DFT results

Si, (Ge$_{Si}$ + N$_{i}$) complex, charge 0, spin 1/2, about Cs symmetry, nucleus: Si with 1 N at 1.73 Å and 3 Si at 2.29 to 2.66 Å, with the most spin by HSE06 (remark: the isotropic part lacks core polarization) => isotropic ²⁹Si hyperfine coupling a -170 MHz, axial ²⁹Si hyperfine coupling b (A∥ = a + 2b) -49.7 MHz